First-principles data

Formula	Symmetry	Case	Theory	Remark	Result
TiFeCuIn	F-43m	-	PET-OMat-S (machine-learned potential)	not the ground state	polycrystalline longitudinal sound velocity 4.799 km s⁻¹; transverse wave speed cT in a polycrystalline solid 2.458 km s⁻¹; θD from elastic constants 332.0 K
ScNiSn	F-43m	-	DFT-PBEsol	-	softest optical mode frequency at q = 0 (negative if unstable) 172.7 1/cm; λep 0.498; mean free path of electrons at 300 K 3.386 nm
RaSrMgMoO6	F-43m	-	MS0	doubtful	mh* (harmonic average over directions) 1.633 m0
YPt5As	P4/mmm	-	DFT-HSE06	doubtful: it includes the strain energy of another functional's geometry	ΔEf -0.9 eV/atom
AgTlGeH6	P312	-	SevenNet-l3i5 (machine-learned potential)	-	V/N 14 Å³/atom
TaPt2S5Te	Cm	-	HSE06+D3(BJ)	-	DOS within ~0.4 eV of EF 0.166 states/eV per atom
ZnSnF6	Fm-3m	-	PET-MAD-S 1.6 (machine-learned potential)	-	bulk elastic modulus 89 GPa
In3Al2AsSb4	R3m	-	PET-OMAD-S (machine-learned potential)	-	softest optical mode frequency at q = 0 (negative if unstable) 28.13 1/cm
RePd2	Cmcm	-	DFT-HSE06	-	DOS within ~0.2 eV of EF 0.464 states/eV per atom
CaBi2O6	P-31m	-	PBEsol+D3(BJ)	-	computed direct gap Eg,dir 0.699 eV
P3S3O2	I4/mmm	-	r2SCAN+D3(BJ)	doubtful: differences from other cells or methods may come from unequal k-meshes, smearings or other settings; without LO-TO splitting	ω_max(Γ) 578 1/cm
W3SnSe4Te4	Pmm2	-	r2SCAN+rVV10	-	V/N 25 Å³/atom
MoHgInF6	P312	-	PET-OMat-S (machine-learned potential)	-	V/N 24 Å³/atom
tetragonal CdP2	-	-	r2SCAN-L	-	ΔEf -0.2 eV/atom
Sc3InO	Pm-3m	-	DFT-PBEsol	-	V/N 17 Å³/atom
MgHf3N4	Pm-3m	-	DFT-HSE06	-	softest optical mode frequency at q = 0 (negative if unstable) 143.8 1/cm
Rh3Al5	P4mm	lattice parameters set to Ag3Al5 values	r2SCAN+SOC	-	DOS within ~0.2 eV of EF 0.432 states/eV per atom
SrAlSn	P-6m2	-	DFT (LDA)	-	V/N 28 Å³/atom
BaSrZnSi	R3m	lattice parameters set to BaSrZnAl values	DFT (LDA)	-	DOS within ~0.2 eV of EF 0.524 states/eV per atom; Fermi-surface average of vF 2.791 10⁵ m/s
ZnAl2SiN4	I-42m	on the lattice of ZnAl2GeN4	HSE06+BSE	-	refractive index at 589 nm including excitonic effects 2.324
Y3Hg2In	P4/mmm	-	DFT-r2SCAN	-	V/N 26 Å³/atom
TaNb2W3	P4/mmm	-	DFT-PBEsol	-	V/N 16 Å³/atom
GaAl3P2As2	Pmm2	-	DFT-r2SCAN	-	softest optical mode frequency at q = 0 (negative if unstable) 84.23 1/cm; direction-averaged lattice contribution to the thermal conductivity at 300 K 41.09 W/mK; κl,avg (300 K, no isotope scattering) 41.55 W/mK
YScNb2O8	I-4	-	revPBE0	-	computed band gap 5.9 eV